First-principles data

r2SCAN meta-GGA predicts that the Li_Cu defect (site 2 of 3) in Ca2 Cu4 Ga3 Mg1 [C222, orthorhombic] (sublattice concentration 1/12) has a lattice constant a of 5.930 Å, a lattice constant b of 5.952 Å, a lattice constant c of 10.32 Å, a mean distance from the doped site to its 4 nearest neighbours of 2.521 Å and a change in volume per atom of 0.792 %. r2SCAN+D3(BJ)-ATM predicts that the neutral V_Se defect (site 1 of 4) in Al1 Ga1 Se1 Te1 [P3m1, trigonal] (48-atom simulation cell) has a calculated widest gap near the Fermi level of 0.626 eV and a calculated gap between filled and empty levels of 0.626 eV. WC gives Au1 Ga3 Pd4 Sr2 [P4̄m2, tetragonal] a density of states within about 0.4 eV of the Fermi level of 0.453 states/eV per atom. r2SCAN+SOC gives the neutral Agᵢ defect in Ag2 Au3 [P4/m, tetragonal] (30-atom simulation cell) a density of states within about 0.4 eV of the Fermi level of 0.254 states/eV per atom. SG4 predicts that Ag2HgSnS3Te [Cm] has a volume of 25.6 Å³ per atom. r2SCAN meta-GGA predicts that the Hf_Ca defect (site 2 of 3) in ordered Sr₀.₅Ca₂.₅Mg₂ [P4/mmm, tetragonal] (sublattice concentration 1/20) has a lattice constant a of 3.957 Å, a lattice constant c of 21.77 Å, a mean distance from the doped site to its 4 nearest neighbours of 3.092 Å and a change in volume per atom of -2.390 %. SCAN+rVV10 predicts that Ag3 In1 [P6₃/mmc, hexagonal] (remark: doubtful: it includes the strain energy of another functional's geometry) has an energy of formation of -0.06 eV per atom. vdW-DF2 gives Br substituting for Se (next to 2 Mo and 1 W) in a sheet of WMoS2Se2 (1 in 12) (remark: doubtful) a work function of 5.04 eV. HSEsol gives the Co_Fe defect in Fe3 Ir1 Sc2 [R3̄m, rhombohedral] (sublattice concentration 1/12) a density of states within about 0.4 eV of the Fermi level of 0.294 states/eV per atom, a spin polarisation near the Fermi level of -13.33 %, a net spin moment of the cell of 27.23 μB and a largest spin moment on one atom of 2.983 μB. DFT (PBEsol) gives an anticotunnite Mg₂Si(001) slab (12.0 Å thick) a density of states within about 0.2 eV of the Fermi level of 0.225 states/eV per atom. r2SCAN+rVV10 gives Mn3PtNi4 [Cmmm] a density of states within about 0.4 eV of the Fermi level of 0.687 states/eV per atom, a spin polarisation near the Fermi level of -22.82 % and a largest spin moment on one atom of 3.795 μB. DFT-LDA predicts that an Al1 B1 N2(100) slab [P4̄m2, tetragonal] (12.6 Å thick) has an electron affinity of 3.70 eV.